amorphous In-Ga-Zn oxide (In:Ga:Zn = 1:3:6), Ga atom (bonded to 4 O; 3.42 Å from the defect) at interstitial H (charge -1; as a hydroxyl; nearest metals Zn at 2.3 Å, Zn at 2.4 Å, Ga at 2.4 Å, Zn at 2.7 Å and Zn at 2.9 Å); DFT (r2SCAN) (remark: not checked against measurements; a learned potential made the glass; metals trap two of the electrons, and in HSE06 such forms are almost never as stable as charge +1; without the cell's charged background, about 0.2 eV higher per unit of positive charge; with the core hole its sign may differ); initial-state contribution to the Ga 1s binding energy shift from the average over Ga atoms in the defect-free film: 0.12 eV; initial-state Ga 1s core-level binding energy shift relative to the same atom in the defect-free structure: 0.07 eV
amorphous InGaZnO4 of low density (4.75 g/cm³), Ga atom (bonded to 4 O; 3.93 Å from the defect) at an O vacancy holding two H (charge 0; as two H on metals; the missing O was bonded to 2 In and 1 Zn; nearest metals In at 2.1 Å, In at 2.5 Å, Zn at 2.5 Å, Zn at 2.6 Å and Zn at 3.7 Å); DFT (r2SCAN) (remark: not checked against measurements; a learned potential made the glass; with the core hole its sign may differ); initial-state contribution to the Ga 1s binding energy shift from the average over Ga atoms in the defect-free film: 0.00 eV; initial-state Ga 1s core-level binding energy shift relative to the same atom in the defect-free structure: -0.28 eV
amorphous In-Ga-Zn oxide (In:Ga:Zn = 1:4:1), Ga atom (bonded to 4 O; 2.39 Å from the defect) at interstitial H (charge -1; as a hydroxyl; nearest metals Ga at 2.4 Å, Zn at 2.5 Å, Zn at 2.5 Å, Ga at 2.8 Å and In at 3.0 Å); DFT (r2SCAN) (remark: not checked against measurements; a learned potential made the glass; it may ionize in a larger cell; metals trap two of the electrons, and in HSE06 such forms are almost never as stable as charge +1; without the cell's charged background, about 0.2 eV higher per unit of positive charge; with the core hole its sign may differ); initial-state contribution to the Ga 1s binding energy shift from the average over Ga atoms in the defect-free film: -0.16 eV; initial-state Ga 1s core-level binding energy shift relative to the same atom in the defect-free structure: 0.19 eV
amorphous Ga$_2$O$_3$, Ga atom (bonded to 5 O; to 4 O without the defect; 3.31 Å from the defect) at interstitial H (charge -1; as H on metal; nearest metals Ga at 1.6 Å, Ga at 2.2 Å, Ga at 2.5 Å, Ga at 2.6 Å and Ga at 3.2 Å); DFT (r2SCAN) (remark: not checked against measurements; a learned potential made the glass; usually not the lowest form at this charge; includes a lasting rearrangement of the glass; without the cell's charged background, about 0.2 eV higher per unit of positive charge; with the core hole its sign may differ); initial-state contribution to the Ga 1s binding energy shift from the average over Ga atoms in the defect-free film: -0.53 eV; initial-state Ga 1s core-level binding energy shift relative to the same atom in the defect-free structure: -0.82 eV